BeZnSe2 in Pmc2_1 / DFT (PBEsol) / heat of formation -0.72 eV/atom
Ta2MoMn in Fm-3m / DFT-LDA / heat of formation -0.19 eV/atom
La2GaAl2Sn in P-6m2 / r2SCAN meta-GGA / heat of formation -0.69 eV/atom
V4CrS4 in I4/m / DFT (PBEsol) / heat of formation -0.97 eV/atom
VW3O8 in Pmmn / r2SCAN meta-GGA / heat of formation -2.23 eV/atom
ZrNb4 in C2/m / PET-OMAD-S (machine-learned potential) / heat of formation 0.05 eV/atom
Ti3MoSi4C8 in R3m / optB88-vdW (remark: doubtful: it includes the strain energy of another functional's geometry) / heat of formation -0.10 eV/atom
NbW3Se6Te2 in P-6m2 / mBEEF (remark: doubtful: it includes the strain energy of another functional's geometry) / heat of formation -0.42 eV/atom
ordered Ba0.25Ca0.75MgSbH in I4mm / PET-OMAD-S (machine-learned potential) / heat of formation -0.68 eV/atom
Cd3Hg4SSe6 in Cm / MS0 (remark: doubtful: it includes the strain energy of another functional's geometry) / heat of formation -0.39 eV/atom
ordered TaPdGe0.5Si0.5 in Pmc2_1 / DFT (PBEsol) / heat of formation -0.57 eV/atom
Fe3Ru5 in P2/m / HSE06 hybrid DFT (remark: doubtful: it includes the strain energy of another functional's geometry) / heat of formation 0.22 eV/atom
LaNiBi in P6_3/mmc / rMS-RPBEl / heat of formation -0.65 eV/atom
AgInSn5 in P4/mmm / HSE06 hybrid DFT / heat of formation 0.16 eV/atom
PbAl2ZrO6 in Amm2 / HSE06 hybrid DFT / heat of formation -2.78 eV/atom
Ta2Co3Cu in R-3m / DFT (PBEsol) / heat of formation -0.15 eV/atom
Ba3Zn2Sn2Pb2 in Cm / DFT (PBEsol) / heat of formation -0.51 eV/atom
TaWNbC3 in P3m1 / HSE06 hybrid DFT (remark: doubtful: it includes the strain energy of another functional's geometry) / heat of formation -0.38 eV/atom
Mg2Mn3S2Te3 in R3m / r2SCAN meta-GGA / heat of formation -0.92 eV/atom
AsTaO4 in Cmc21 / DFT (PBEsol) / heat of formation -2.15 eV/atom
Sc4Li3Zn in P4/mmm / DFT-LDA (remark: doubtful: it includes the strain energy of another functional's geometry) / heat of formation 0.08 eV/atom
Sc2CF2 in R-3m / r²SCAN+D3(BJ) / heat of formation -2.73 eV/atom
AgCuIn2Bi4 in P3m1 / PET-OMat-S (machine-learned potential) / heat of formation 0.11 eV/atom
MoSn2S6 in P-31m / rev-vdW-DF2 / heat of formation -0.54 eV/atom